With PBE, we obtain for the neutral V(P) defect (site 3 of 6) in trigonal Al2Ga3InP6 in P3m1 (36-atom supercell) (remark: doubtful) a total spin magnetic moment of the cell of 0.250 μB and a highest spin moment of any atom of 0.029 μB.
Calculations on Sb substituting for S in Cd4SSeTe2 in Pm (1 in 4) with rev-vdW-DF2 (remark: doubtful) yield a total spin magnetic moment of the cell of 0.232 μB and a highest spin moment of any atom of 0.036 μB.
Calculations on Bi substituting for S in Li2S in Immm (under +3.6% of biaxial strain in the (110) plane, 1 in 8) with PBE yield a total spin magnetic moment of the cell of 0.906 μB and a highest spin moment of any atom of 0.220 μB.
With PBEsol, we obtain for the Ge(Al) defect in wurtzite aluminium nitride (1 in every 18 substituted) a total spin magnetic moment of the cell of 0.924 μB and a highest spin moment of any atom of 0.190 μB.
Calculations on Zn substituting for In in ScInO3 in R3c (1 in 8) with PBEsol yield a total spin magnetic moment of the cell of 0.998 μB and a highest spin moment of any atom of 0.094 μB.
With PBE, we obtain for a neutral B vacancy in w-BN in P63mc (36-atom cell) (remark: doubtful: the moment doesn't fit the electron count, so bands are partly filled on this k-mesh) a total spin magnetic moment of the cell of 1.875 μB and a highest spin moment of any atom of 0.437 μB.
Calculations on the neutral V(Nb) defect in monoclinic NbSbO5 in Cc (28-atom supercell) with LAK yield a total spin magnetic moment of the cell of 5 μB and a highest spin moment of any atom of 1.339 μB.
Calculations on the neutral Al(i) defect in rhombohedral AlGaO3 in R-3 (40-atom supercell) with PBEsol yield a total spin magnetic moment of the cell of 0.999 μB and a highest spin moment of any atom of 0.221 μB.
Calculations on the Zn(Cr) defect in rhombohedral chromium trifluoride in R-3c (12.5% Zn substitution) with r2SCAN yield a total spin magnetic moment of the cell of 20 μB and a highest spin moment of any atom of 2.846 μB.
Calculations on the neutral V(Ge) defect in a sheet of germanium(IV) selenide (36-atom supercell) with PBE (remark: doubtful: the moment doesn't fit the electron count, so bands are partly filled on this k-mesh) yield a total spin magnetic moment of the cell of 2.5 μB and a highest spin moment of any atom of 0.127 μB.
With PBEsol, we obtain for a neutral Ga vacancy (site 2 of 2) in GaAlN2 in P3m1 (32-atom cell) (remark: doubtful: the moment doesn't fit the electron count, so bands are partly filled on this k-mesh) a total spin magnetic moment of the cell of 2.575 μB and a highest spin moment of any atom of 0.624 μB.
Calculations on the neutral Se(W) defect in trigonal MoWSSe3 in P3m1 (24-atom simulation cell, -2% equibiaxial strain parallel to (0001)) with PBE+D3(BJ) yield a total spin magnetic moment of the cell of 0.088 μB and a highest spin moment of any atom of 0.037 μB.
With r2SCAN, we obtain for the Hg(Ga) defect (site 1 of 3) in orthorhombic Ga5In2P7 in Imm2 (10% Hg substitution) (remark: doubtful) a total spin magnetic moment of the cell of 0.407 μB and a highest spin moment of any atom of 0.047 μB.
With rSCAN, we obtain for the neutral V(Si) defect in rhombohedral magnesium metasilicate in R3c (40-atom supercell) a total spin magnetic moment of the cell of 4 μB and a highest spin moment of any atom of 0.462 μB.
Calculations on the Cd(Ga) defect (next to 1 Ga, 2 Se and 1 Te) in monoclinic Ga3Te2Se in C2/m (1 in every 18 substituted) with PBE (remark: doubtful) yield a total spin magnetic moment of the cell of 0.250 μB and a highest spin moment of any atom of 0.056 μB.
With PBE+D3(BJ), we obtain for the Cd(Ga) defect (next to 1 Ga and 3 S) in hexagonal ordered GaSe0.5S0.5 in P-6m2 (1 in every 16 substituted) (remark: doubtful) a total spin magnetic moment of the cell of 0.190 μB and a highest spin moment of any atom of 0.016 μB.
Calculations on the neutral V(Cl) defect (site 1 of 2) in tetragonal AuCsCl3 perovskite (30-atom supercell) with PBEsol (remark: doubtful) yield a total spin magnetic moment of the cell of 0.104 μB and a highest spin moment of any atom of 0.023 μB.
Calculations on the P(O) defect (site 3 of 4) in orthorhombic Sn3HfO8 in Pmmm (1 in every 16 substituted) with PBE yield a total spin magnetic moment of the cell of 0.999 μB and a highest spin moment of any atom of 0.320 μB.
With rVV10, we obtain for a neutral N vacancy (site 1 of 6) in AlB5N6 in Cm (36-atom cell) a total spin magnetic moment of the cell of 1 μB and a highest spin moment of any atom of 0.061 μB.
Calculations on the Bi(Si) defect in willemite-II trisilicon tetranitride (1 in every 12 substituted) with RPBE yield a total spin magnetic moment of the cell of 0.956 μB and a highest spin moment of any atom of 0.154 μB.
Calculations on a neutral Zr vacancy in HfZrO4 in Pc (24-atom cell) with LDA (remark: doubtful: the moment doesn't fit the electron count, so bands are partly filled on this k-mesh) yield a total spin magnetic moment of the cell of 2.585 μB and a highest spin moment of any atom of 0.470 μB.
Calculations on a neutral Ga vacancy (site 4 of 4) in InGa4N5 in R3m (30-atom cell) with LAK yield a total spin magnetic moment of the cell of 3 μB and a highest spin moment of any atom of 0.533 μB.
With PBEsol, we obtain for the Sn(As) defect in tetragonal Na2KAsO4 in I-42m (1 in every 4 substituted) a total spin magnetic moment of the cell of 1 μB and a highest spin moment of any atom of 0.166 μB.
With mBJ, we obtain for substitutional vanadium on the Ti site (site 1 of 2) in monoclinic Ti2ZrHfS8 in P2/m (1 in every 4 substituted) a total spin magnetic moment of the cell of 1 μB and a highest spin moment of any atom of 0.891 μB.